Calculated properties

Task: estimate the r²SCAN result for m-zirconia.
Answer: bulk modulus B 189 GPa
Measurements on it find a bulk modulus of 210 GPa (ZrO2 type, 7-coordinated).

Task: estimate the r²SCAN result for YMgSn in I4/mmm.
Answer: bulk modulus B 62 GPa

Q: What does r²SCAN give for chromium aluminum carbide MAX phase?
A: The bulk modulus B is 167 GPa.
In experiments on it, the bulk modulus is 138 GPa (sound velocities).

Q: What does r²SCAN give for CaFe2O4-type BaHo2O4?
A: The bulk modulus B is 131 GPa.

Q: What does r²SCAN give for ErNb3C4 in R-3m?
A: The bulk modulus B is 263 GPa.

Task: estimate the r²SCAN result for HgSn(BO3)2 in R-3.
Answer: bulk modulus B 144 GPa

Task: estimate the r²SCAN result for ScCuSn in F-43m.
Answer: bulk modulus B 94 GPa

Q: What does r²SCAN give for NaCoZnH6 in P3m1?
A: The bulk modulus B is 24 GPa.

Q: What does r²SCAN give for Zr3SiO8 in I-42m?
A: The bulk modulus B is 228 GPa.

Q: What does r²SCAN give for CdBeF4 in I41/a?
A: The bulk modulus B is 112 GPa.

Task: estimate the r²SCAN result for Sr2ScTaO6 in P21/c.
Answer: bulk modulus B 165 GPa

Task: estimate the r²SCAN result for Nb3Re in Immm.
Answer: bulk modulus B 222 GPa